Calculated properties

HfTi4MoN6 in C2/m, (100) surface, 13.6 Å film; r2SCAN; mean nearest-neighbour distance: 2.062 angstrom; height difference between the highest and lowest nuclei in the film: 12.28 angstrom; shortest interatomic distance: 1.923 angstrom
RbBS2, (11-20)-oriented slab, ca. 8 Å thick, outermost rubidium exchanged for potassium; PBEsol; mean nearest-neighbour distance: 2.121 angstrom; separation of the outermost nuclei along the surface normal: 6.911 angstrom; distance from a substituted site to the nearest host atom in the film: 3.003 angstrom
ScPtAgIn, (110) film, about 12 Å thick, with Au for the outermost Ag; PBEsol; mean nearest-neighbour distance: 2.764 angstrom; separation of the outermost nuclei along the surface normal: 9.687 angstrom; distance from a substituted site to the nearest host atom in the film: 2.833 angstrom
orthorhombic Ag2SiS3 in Cmc21, orthorhombic, (100) surface, 5.7 Å thick layer; HSE06; mean nearest-neighbour distance: 2.234 angstrom; height difference between the highest and lowest nuclei in the film: 3.682 angstrom; shortest interatomic distance: 2.091 angstrom
tetragonal Ag8Sn in I4/mmm, tetragonal, (001) surface, 8.1 Å thick layer; r2SCAN; mean nearest-neighbour distance: 2.875 angstrom; height difference between the highest and lowest nuclei in the film: 6.651 angstrom; shortest interatomic distance: 2.864 angstrom
tetragonal Ir2PdSi2 in P4/mbm, tetragonal, (100) surface, 17.5 Å thick layer; r2SCAN; mean nearest-neighbour distance: 2.456 angstrom; height difference between the highest and lowest nuclei in the film: 16.03 angstrom; shortest interatomic distance: 2.391 angstrom
monoclinic ScSeS in C2/m, monoclinic, (001) surface, 15.1 Å thick layer; HSE06; mean nearest-neighbour distance: 2.459 angstrom; height difference between the highest and lowest nuclei in the film: 13.13 angstrom; shortest interatomic distance: 2.356 angstrom
ScFeSi, (100)-oriented slab, approximately 10 Å thick, indexed in the ordered unit cell, with Mn on the outermost Fe sites; PBEsol; mean nearest-neighbour distance: 2.450 angstrom; separation of the outermost nuclei along the surface normal: 7.820 angstrom; distance from a substituted site to the nearest host atom in the film: 2.365 angstrom
BaCu8P4 in P-1, (100) surface, 15.1 Å film; r2SCAN; mean nearest-neighbour distance: 2.341 angstrom; height difference between the highest and lowest nuclei in the film: 14.25 angstrom; shortest interatomic distance: 2.193 angstrom
orthorhombic SrSn5 in Immm, orthorhombic, (010) surface, 10.4 Å thick layer; r2SCAN; mean nearest-neighbour distance: 3.079 angstrom; height difference between the highest and lowest nuclei in the film: 10.13 angstrom; shortest interatomic distance: 2.967 angstrom
ordered Ba0.75Ca0.25, (110)-oriented slab, ca. 14 Å thick, outermost barium exchanged for lanthanum; PBEsol; mean nearest-neighbour distance: 3.702 angstrom; separation of the outermost nuclei along the surface normal: 9.761 angstrom; distance from a substituted site to the nearest host atom in the film: 3.543 angstrom
Janus SnSSe in P3m1, trigonal, two-dimensional crystal, 3L; r2SCAN+D3(BJ); mean nearest-neighbour distance: 2.627 angstrom; separation of the outermost nuclei along the surface normal: 15.25 angstrom; average interlayer spacing: 6.105 angstrom